transition-state theory on optB88-vdW//r²SCAN+rVV10 run on pristine (100) surface of TiN, reaction [CH3O3S]* + Mo(CO)6 → [CH3O3S]Mo(CO)5* + CO at a full inhibitor layer of methanesulfonic acid (bound by MeSO3H → CH3SO3* + ½ H2; 5.6 per nm²), less one molecule per cell,, 1.78 nm² cell, gas at 10 Pa (remark: not checked against measurements; with estimated vibrations) finished: log10 of the net rate per site in s⁻¹, ignoring competing reactions (150 °C) = -7.2, log10 of the net rate per site in s⁻¹, ignoring competing reactions (250 °C) = -6.2, log10 of the net rate per site in s⁻¹, ignoring competing reactions (350 °C) = -5.5
transition-state theory on rev-vdW-DF2//r²SCAN+rVV10 run on a-SiO₂ (4.1 OH/nm²), reaction CoCp(CO)2 → Co(C5H5)(CO)* + CO (CoCp(CO)2 = dicarbonyl(cyclopentadienyl)cobalt) at a full inhibitor layer of (dimethylamino)trimethylsilane (bound by SiMe3(NMe2) + H* → SiC3H9* + C2H7N; 2.8 per nm²), less one molecule per cell,, 1.45 nm² cell, gas at 10 Pa (remark: not checked against measurements; no saddle was found; one patch of a glass that a learned potential made; the products lie above the transition state; the slab has a lower form; with estimated vibrations) finished: log10 of the reaction probability per collision (250 °C) = -19.9
transition-state theory on r²SCAN+rVV10 run on a-HfO₂ (6.7 OH/nm²), reaction [C2H2N3]* + HfCp(NMe2)3 → NMe2* + [C2H2N3]Hf(C5H5)(NMe2)2* (HfCp(NMe2)3 = (cyclopentadienyl)tris(dimethylamido)hafnium) at a full inhibitor layer of 1,2,4-triazole (bound by triazole + OH* → C2H2N3* + H2O; 4.2 per nm²), less one molecule per cell,, 1.19 nm² cell, gas at 10 Pa (remark: not checked against measurements; an unconfirmed saddle; one patch of a glass that a learned potential made; with estimated vibrations) finished: log10 of the prefactor of the reaction from the adsorbed state in s⁻¹ (250 °C) = 9.2, log10 of the rate constant of the reaction from the adsorbed state in s⁻¹ (250 °C) = -5.0
r²SCAN+rVV10 run on Mo (110), bare, reaction MoO2Br2 → MoOBr2* + O* at a full inhibitor layer of butanethiol (bound by BuSH → C4H9S* + ½ H2; 5.9 per nm²), 1.54 nm² cell (remark: not checked against measurements; the inhibitors move aside, over an unknown barrier) finished: reaction energy (from the separated reactants to the adsorbed products) = -2.42 eV
transition-state theory on rev-vdW-DF2//r²SCAN+rVV10 run on disordered RuO₂ layer on Ru(0001), with 3.8 OH per nm² (a model of ruthenium's native oxide), reaction Ru(tmm)(CO)3 → Ru(tmm)(CO)2* + CO (Ru(tmm)(CO)3 = tricarbonyl(trimethylenemethane)ruthenium) at a full inhibitor layer of acetylacetone (enol) (bound by Hacac + OH* → C5H7O2* + H2O; 2.5 per nm²), 1.57 nm² cell, gas at 10 Pa (remark: not checked against measurements; from a constrained structure, not a true saddle; its electronic state is in doubt; one patch of a glass that a learned potential made; the constraint may raise the top; the true top may be higher; with estimated vibrations) finished: Arrhenius activation energy of the reaction from the adsorbed state (250 °C) = 1.77 eV, log10 of the rate constant of the reaction from the adsorbed state in s⁻¹ (250 °C) = -4.3, log10 of the reaction probability per collision (250 °C) = -14.9
transition-state theory on r²SCAN+rVV10 run on W (110), bare, reaction Hf(MeCp)2Me(OMe) → C14H19HfO* + H* (by C-H scission; Hf(MeCp)2Me(OMe) = methoxo(methyl)bis(methylcyclopentadienyl)hafnium) at a full inhibitor layer of aniline (bound by aniline → C6H6N* + ½ H2; 2.7 per nm²), 1.48 nm² cell, gas at 10 Pa (remark: not checked against measurements; with estimated vibrations) finished: Arrhenius activation energy of the reaction from the adsorbed state (250 °C) = 0.62 eV, log10 of the prefactor of the reaction from the adsorbed state in s⁻¹ (250 °C) = 10.7, log10 of the rate constant of the reaction from the adsorbed state in s⁻¹ (250 °C) = 4.7, log10 of the reverse rate constant in s⁻¹ (250 °C) = 3.8, log10 of the reaction probability per collision (250 °C) = -5.5
optB88-vdW//r²SCAN+rVV10 run on amorphous Al2O3 with 7.2 OH per nm², carrying the product of O-H* + MoCp2H2 → O-MoH2(C5H5)* + CpH, reaction MoH2(C5H5)* + H2 → MoH3(C5H5)* + H* (with that H on an atom that held the fragment), 1.11 nm² cell (remark: not checked against measurements; one patch of a glass that a learned potential made; the slab has a lower form) finished: activation barrier (from the adsorbed state) = 1.24 eV, transition-state energy (relative to the separated reactants) = 1.10 eV, reaction energy (from the separated reactants to the adsorbed products) = 0.59 eV
transition-state theory on rev-vdW-DF2//r²SCAN+rVV10 run on clean TiSi₂(001) with the C54 structure, reaction Hf(NMe2)4 → C8H23HfN4* + H* (by C-H scission; Hf(NMe2)4 = tetrakis(dimethylamido)hafnium) at a full inhibitor layer of butylphosphonic acid (bound by BuPO3H2 → PC4H10O3* + H*; 3.8 per nm²), less one molecule per cell,, 1.57 nm² cell, gas at 10 Pa (remark: not checked against measurements; assumes that the H is carried off; the slab has a lower form; with estimated vibrations) finished: log10 of the net rate per site in s⁻¹, ignoring competing reactions (150 °C) = -11.5, log10 of the net rate per site in s⁻¹, ignoring competing reactions (250 °C) = -10.7, log10 of the net rate per site in s⁻¹, ignoring competing reactions (350 °C) = -10.1
transition-state theory on rev-vdW-DF2//r²SCAN+rVV10 run on amorphous Ta2O5 with 4.7 OH per nm², bis(cyclopentadienyl)dihydridomolybdenum adsorbed, 1.27 nm² cell, gas at 10 Pa (remark: not checked against measurements; one patch of a glass that a learned potential made; the slab has a lower form) finished: log10 of the equilibrium fractional coverage by the intact molecule, ignoring reactions (250 °C) = -3.9
transition-state theory on r²SCAN+rVV10 run on Ru (0001), bare, reaction MoO2Cl2 → MoOCl2* + O* at a full inhibitor layer of butylphosphonic acid (bound by BuPO3H2 → PC4H10O3* + ½ H2; 5.7 per nm²), 1.57 nm² cell, gas at 10 Pa (remark: not checked against measurements; a higher saddle may lie on the way; an inhibitor lifts off the surface, over an unknown barrier; from a constrained structure, not a true saddle; includes a rearrangement of the surface; other bonds change too; the adsorbed precursor is ionized, so this holds only at about one per cell; the inhibitors move aside, over an unknown barrier; the product can fall back, so it assumes a further step that takes 1 s; the reference layer relaxed to a lower form; the top may be a constrained point on the way into the layer; with estimated vibrations) finished: log10 of the net rate per site in s⁻¹, ignoring competing reactions (250 °C) = -16.7, log10 of the net rate per site in s⁻¹, ignoring competing reactions (400 °C) = -13.1
rev-vdW-DF2//r²SCAN+rVV10 run on Cu (111), bare, reaction Hf(MeCp)2Me2 → C14H19Hf* + H* (by C-H scission; Hf(MeCp)2Me2 = dimethylbis(methylcyclopentadienyl)hafnium) at a full inhibitor layer of butanethiol (bound by BuSH → C4H9S* + ½ H2; 6.1 per nm²), less one molecule per cell,, 1.48 nm² cell (remark: not checked against measurements; an unconfirmed saddle) finished: transition-state energy (relative to the separated reactants) = 2.65 eV, activation barrier (from the adsorbed state) = 3.20 eV, shift of the transition-state energy by the inhibitor (inhibited less uninhibited surface, each at its best site) = 2.11 eV
r²SCAN+rVV10 run on θ-TaN(0001) slab with a complete layer of NH sitting where the next N atoms would be, reaction N-H* + Ru(EtCp)2 → N-Ru(EtCp)* + EtCpH (Ru(EtCp)2 = bis(ethylcyclopentadienyl)ruthenium), 0.89 nm² cell (remark: not checked against measurements) finished: reaction energy (from the separated reactants to the separated products) = 1.55 eV, reaction energy (from the separated reactants to the separated products, with the surface annealed) = 1.06 eV
transition-state theory on r²SCAN+rVV10 run on clean CoSi₂(111) whose top three atomic planes are Si, Co and Si, in that order, MoO2Cl2 adsorbed on a full inhibitor layer of (dimethylamino)trimethylsilane (bound by SiMe3(NMe2) → SiC5H14N* + H*; 2.7 per nm²), less one molecule per cell,, 1.10 nm² cell (remark: not checked against measurements; with estimated vibrations) finished: Arrhenius activation energy of molecular desorption (400 °C) = 2.72 eV, log10 of the prefactor of molecular desorption in s⁻¹ (400 °C) = 19.3, log10 of the rate constant of molecular desorption in s⁻¹ (250 °C) = -7.0, log10 of the rate constant of molecular desorption in s⁻¹ (400 °C) = -1.1, log10 of the rate constant of molecular desorption in s⁻¹ (550 °C) = 2.6
optB88-vdW//r²SCAN+rVV10 run on silicon (100)-(2×1) surface in which every dimer carries one NH₂ group and one hydrogen atom (NH₂ always on the same side of the row), MoCl5 adsorbed on a full inhibitor layer of butanethiol (bound by BuSH + NH2* → C4H9S* + NH3; 3.4 per nm²), 1.18 nm² cell (remark: not checked against measurements) finished: molecular adsorption energy (negative if bound) = -0.87 eV
optB88-vdW//r²SCAN+rVV10 run on amorphous MoO3 with 4.1 OH per nm² (a model of molybdenum's native oxide), reaction O-H* + Ru(tmm)(CO)3 → O-Ru(CO)3(tmm·H)* (Ru(tmm)(CO)3 = tricarbonyl(trimethylenemethane)ruthenium) at a full inhibitor layer of bis(dimethylamino)dimethylsilane (bound by SiMe2(NMe2)2 + H* → SiC4H12N* + C2H7N; 2.0 per nm²), 1.46 nm² cell (remark: not checked against measurements; one patch of a glass that a learned potential made) finished: reaction energy (from the separated reactants to the adsorbed products) = -0.30 eV
transition-state theory on rev-vdW-DF2//r²SCAN+rVV10 run on hexagonal La₂O₃(0001) surface with a hydroxyl density of 10.0 OH/nm², reaction MoO2Cl2 → MoO2Cl* + Cl*, 1.20 nm² cell, gas at 10 Pa (remark: this method missed its lab check on sticking probabilities; a higher saddle may lie on the way; an unconfirmed saddle; other bonds change too; the product is barely a minimum; the slab has a lower form; the surface has many forms, and lower ones may exist; with estimated vibrations) finished: log10 of the reverse rate constant in s⁻¹ (250 °C) = 12.3
transition-state theory on ωB97M-V//r²SCAN+rVV10 run on amorphous Si₃N₄ with 4.3×10¹⁴ cm⁻² NH₂ and 4.3×10¹⁴ cm⁻² NH, (cyclopentadienyl)tris(dimethylamido)hafnium adsorbed on a full inhibitor layer of octylphosphonic acid (bound by OctPO3H2 + NH2* → PC8H18O3* + NH3; 4.3 per nm²), 1.16 nm² cell (remark: not checked against measurements; one patch of a glass that a learned potential made; the slab has a lower form; with estimated vibrations) finished: log10 of the rate constant of molecular desorption in s⁻¹ (150 °C) = 11.9
r²SCAN+rVV10 run on hydroxylated wurtzite ZnO(0001), with 5.6 bridging OH per nm², HfCl4 adsorbed on a full inhibitor layer of aniline (bound by aniline + OH* → C6H6N* + H2O; 4.9 per nm²), 1.44 nm² cell (remark: not checked against measurements; the polar slab has an unscreened field) finished: molecular adsorption energy (negative if bound) = -0.44 eV
transition-state theory on rev-vdW-DF2//r²SCAN+rVV10 run on Rh (111), bare, reaction [C4H9S]* + HfCl4 → Cl* + [C4H9S]HfCl3 at a full inhibitor layer of butanethiol (bound by BuSH → C4H9S* + ½ H2; 7.0 per nm²), 0.99 nm² cell, gas at 10 Pa (remark: not checked against measurements; an inhibitor lifts off the surface, over an unknown barrier; from a constrained structure, not a true saddle; its electronic state is in doubt; r2SCAN+rVV10's magnetism here may be an artefact; the final products' energy is unknown; with estimated vibrations) finished: log10 of the net rate per site in s⁻¹, ignoring competing reactions (150 °C) = -43.8, log10 of the net rate per site in s⁻¹, ignoring competing reactions (250 °C) = -35.5, log10 of the net rate per site in s⁻¹, ignoring competing reactions (350 °C) = -29.9